Simulation summary

Calculations on a nanosheet of SnSSe (+1.2% biaxial strain in its plane) with DFT-PBEsol (remark: without LO-TO splitting) yield an ω<sub>max</sub>(Γ) of 318 cm-1. Calculations on trigonal Cd<sub>3</sub>ZnS<sub>4</sub> in P3m1 with rev-vdW-DF2 (remark: without LO-TO splitting) yield an ω<sub>max</sub>(Γ) of 315 cm-1. Calculations on rhombohedral NaBiZr<sub>2</sub>O<sub>6</sub> in R3 with DFT-r2SCAN (remark: without LO-TO splitting) yield an ω<sub>max</sub>(Γ) of 775 cm-1. With SevenNet-l3i5 (machine-learned potential), we obtain for a sheet of InSbSe3 (on the lattice of BiSbSe3) (remark: without LO-TO splitting) an ω<sub>max</sub>(Γ) of 197 cm-1. With rigid-ion Morse (force field), we obtain for hexagonal MgZnO<sub>2</sub> in P-6m2 (-0.8% uniaxial strain along [0001]) (remark: without LO-TO splitting) an ω<sub>max</sub>(Γ) of 645 cm-1. Calculations on La2YTiO6 in P3m1 with SevenNet-l3i5 (machine-learned potential) (remark: without LO-TO splitting) yield an ω<sub>max</sub>(Γ) of 513 cm-1. With SevenNet-l3i5 (machine-learned potential), we obtain for tetragonal Cu<sub>2</sub>Mn<sub>2</sub>AsP in P4mm (remark: not the ground state; without LO-TO splitting) an ω<sub>max</sub>(Γ) of 347 cm-1. With MACE-MPA-0 (machine-learned potential), we obtain for a nanosheet of WMoSe<sub>4</sub> (+2% biaxial strain in its plane) (remark: without LO-TO splitting) an ω<sub>max</sub>(Γ) of 310 cm-1.